Calculated properties

DFT (PBEsol) predicts that MnCdPI (P3m1) (lattice parameters set to MnNiPI values) has a density of electronic states g(E) within roughly 0.2 eV on either side of the Fermi level of 0.608 states/eV per atom, a Fermi velocity averaged over the Fermi surface of 3.027 10⁵ m/s, a spin polarisation in the vicinity of the Fermi level of -12.97 % and a maximum local spin moment of 2.796 μB. PBE+D3(BJ) predicts that GeSnO2 (P21/m) (at 9 GPa) has a density of electronic states g(E) within roughly 0.2 eV on either side of the Fermi level of 0.065 states/eV per atom. r2SCAN meta-GGA gives SnSiGe2 (P2) a density of electronic states g(E) within roughly 0.2 eV on either side of the Fermi level of 0.368 states/eV per atom and a Fermi velocity averaged over the Fermi surface of 10.98 10⁵ m/s. rev-vdW-DF2 gives Ge2SiC (P3m1) a density of electronic states g(E) within roughly 0.2 eV on either side of the Fermi level of 0.420 states/eV per atom and a Fermi velocity averaged over the Fermi surface of 6.087 10⁵ m/s.